DFT results

Y$_{2}$Ni$_{12}$P$_{7}$ (P$\bar{6}$, No. 174) was studied in r2SCAN+rVV10, where its average DOS within approximately ±0.4 eV of the Fermi level equals 0.503 states/eV per atom.

Within r2SCAN+SOC, the point defect La$_{Sc}$ (site 2 of 5) in Mg$_{3}$Sc$_{12}$Zr (P4/mmm, No. 123) (1-in-24 replacement) is found to have an average DOS within approximately ±0.4 eV of the Fermi level of 1.438 states/eV per atom.

Within HSEsol, the point defect W$_{Nb}$ (5-fold site) in gamma-Nb$_{4}$N$_{3}$ (I4/mmm, No. 139) (1-in-20 replacement) is found to have an average DOS within approximately ±0.4 eV of the Fermi level of 0.305 states/eV per atom.

Mg$_{3}$ZrIr$_{4}$ (P4/mmm, No. 123) was studied in DFT-PBEsol, where its average DOS within approximately ±0.4 eV of the Fermi level equals 0.414 states/eV per atom.

Within r2SCAN+rVV10, the point defect Ir$_{Co}$ in Co$_{2}$HfSi$_{2}$ (I4/mmm, No. 139) (1-in-10 replacement) is found to have an average DOS within approximately ±0.4 eV of the Fermi level of 0.453 states/eV per atom.

Sr$_{2}$RhPt$_{3}$Si$_{4}$ (P$\bar{4}$m2, No. 115) was studied in HSE12, where its average DOS within approximately ±0.4 eV of the Fermi level equals 0.321 states/eV per atom.

NbPt$_{5}$Cu$_{2}$ (C2/m, No. 12) was studied in DFT (r2SCAN), where its average DOS within approximately ±0.4 eV of the Fermi level equals 0.584 states/eV per atom.

SrMo2Si2C (P4/mmm) was studied in hybrid DFT (HSE06), where its average DOS within approximately ±0.4 eV of the Fermi level equals 0.281 states/eV per atom.

Ge substituting for C in Ti3C2Si (P63/mmc) (1 in 16) was studied in TM, where its average DOS within approximately ±0.4 eV of the Fermi level equals 0.322 states/eV per atom.

Mg$_{2}$Pt$_{4}$AlGa$_{3}$ (Fmm2, No. 42) was studied in DFT-PBEsol, where its average DOS within approximately ±0.4 eV of the Fermi level equals 0.347 states/eV per atom and its mixing energy relative to MgPt$_{2}$Ga$_{2}$ and MgPt$_{2}$Al$_{2}$ in the Pmmn structure equals -0.404 meV per atom.

The point defect Cd$_{In}$ in InB$_{3}$P$_{2}$As$_{2}$ (Amm2, No. 38) (doped with 25% cadmium) was studied in DFT-PBEsol, where its average DOS within approximately ±0.4 eV of the Fermi level equals 0.095 states/eV per atom.

Within DFT (LDA), the point defect v$_{Sc}^{×}$ (next to 8 Mg and 6 Sc) in CaMg$_{5}$Sc$_{4}$ (P4/mmm, No. 123) (40 atoms/cell) is found to have an average DOS within approximately ±0.4 eV of the Fermi level of 1.136 states/eV per atom.

Within hybrid DFT (HSE06), Ni$_{2}$In$_{3}$Bi (Fmm2, No. 42) is found to have an average DOS within approximately ±0.4 eV of the Fermi level of 0.370 states/eV per atom.

The point defect Si$_{i}^{×}$ in Hf$_{2}$CoNi$_{2}$Si$_{4}$ (P3m1, No. 156) (36 atoms/cell) was studied in MS0, where its average DOS within approximately ±0.4 eV of the Fermi level equals 0.427 states/eV per atom.

Within DFT (r2SCAN), the point defect N$_{i}^{×}$ in Be$_{2}$Hf (P6/mmm, No. 191) (36 atoms/cell) is found to have an average DOS within approximately ±0.4 eV of the Fermi level of 0.461 states/eV per atom.

Within DFT (r2SCAN), the point defect Li$_{Co}$ in NaGdCoWO$_{6}$ (P2$_{1}$, No. 4) (1-in-4 replacement) is found to have an average DOS within approximately ±0.4 eV of the Fermi level of 0.144 states/eV per atom, a spin polarization ratio near the Fermi energy of -96.25 %, a net spin magnetisation per cell of 38 μB and a maximum atom-resolved spin moment of 6.928 μB.